Computed values

free-standing (0001) film of 4 cation layers cut from hexagonal (P-3m1) La2O3, indexing cell 3.9 × 3.9 × 6.1 Å, surface cell 2×2, H2O coverage per face: 3 per 53 Å²
functional: r2SCAN+rVV10
remark: not checked against measurements; the film left that phase as it relaxed, and what it became depends on the search; the phase may yet survive in DFT
mean bond length of OH bound to 4 cations (inside the film): 2.71 Å
mean Bader charge of OH bound to 4 cations (inside the film): -0.78 e

bilayer of WSSe (Se-W-S from the bottom) on MoSSe (S-Mo-Se from the bottom) sliding from AbA BcB to AbA CaC stacking, stacking written from the bottom layer up, anion sites capitalized, lattice mismatch fully accommodated by strain
functional: r2SCAN+rVV10
remark: not checked against measurements
magnitude of ΔP_2D/2 on switching (out-of-plane dipole per unit area): 0.316 pC/m
interlayer E_bind for AbA CaC stacking: 21.21 meV/Å²
interlayer sliding barrier starting from the AbA CaC configuration: 13.35 meV per unit cell
areal energy barrier for lateral sliding out of the AbA CaC stacking order: 1.472 meV/Å²
sliding barrier (out of AbA BcB stacking): 12.52 meV per unit cell
peak shear stress τ_peak for interlayer slip from AbA CaC stacking: 394 MPa